formula  space group  functional  result
CdHg3SeTe3  Amm2  Stillinger-Weber (force field)  shear modulus (VRH average) 17.04 GPa; Young's modulus (Voigt–Reuss–Hill average) 45.35 GPa; Poisson's ratio (Voigt–Reuss–Hill average) 0.331; aggregate compressional wave velocity VP 2.983 km s⁻¹; transverse wave speed cT in a polycrystalline solid 1.500 km s⁻¹; Debye temperature from elastic wave velocities 157.3 K
rock-salt CaTe  Fm-3m  DFT-r2SCAN  shear modulus (VRH average) 26.43 GPa; Young's modulus (Voigt–Reuss–Hill average) 65.01 GPa; stiffness matrix element C11 90.86 GPa; stiffness matrix element C12 14.73 GPa; stiffness matrix element C44 20.63 GPa; maximum zone-centre vibrational frequency of the computational cell 169.1 cm-1
Ti₅MoSi₂  P-4m2  PET-MAD-S 1.6 (machine-learned potential)  shear modulus (VRH average) 70.86 GPa; Young's modulus (Voigt–Reuss–Hill average) 181.6 GPa; stiffness matrix element C11 219.7 GPa; stiffness matrix element C12 99.52 GPa; stiffness matrix element C13 82.26 GPa; stiffness matrix element C33 280.4 GPa
ordered Cs₂CdSn₀.₅Si₀.₅  Amm2  PET-OMat-S (machine-learned potential)  shear modulus (VRH average) 5.10 GPa; Young's modulus (Voigt–Reuss–Hill average) 13.23 GPa; Poisson's ratio (Voigt–Reuss–Hill average) 0.297; aggregate compressional wave velocity VP 2.069 km s⁻¹; transverse wave speed cT in a polycrystalline solid 1.111 km s⁻¹; Debye temperature from elastic wave velocities 103.5 K
GaAl2B2As5  R3m  DFT-PBEsol  shear modulus (VRH average) 52.07 GPa; Young's modulus (Voigt–Reuss–Hill average) 130.0 GPa; stiffness matrix element C11 155.2 GPa; stiffness matrix element C12 45.64 GPa; stiffness matrix element C13 43.64 GPa
SnGe2O6  P-31m  SevenNet-l3i5 (machine-learned potential)  shear modulus (VRH average) 104.7 GPa; Young's modulus (Voigt–Reuss–Hill average) 263.8 GPa; stiffness matrix element C11 336.1 GPa; stiffness matrix element C12 127.1 GPa; stiffness matrix element C13 111.9 GPa; stiffness matrix element C33 281.4 GPa
Tl₃NbO₄  Imm2  MACE-MPA-0 (machine-learned potential)  shear modulus (VRH average) 6.48 GPa; Young's modulus (Voigt–Reuss–Hill average) 17.73 GPa; Poisson's ratio (Voigt–Reuss–Hill average) 0.368; aggregate compressional wave velocity VP 2.161 km s⁻¹; transverse wave speed cT in a polycrystalline solid 0.988 km s⁻¹; Debye temperature from elastic wave velocities 114.8 K
LiFe₂IO₆  R3  DFT-PBEsol  shear modulus (VRH average) 23.34 GPa; Young's modulus (Voigt–Reuss–Hill average) 63.91 GPa; stiffness matrix element C11 153.7 GPa; stiffness matrix element C12 100.5 GPa; stiffness matrix element C13 33.56 GPa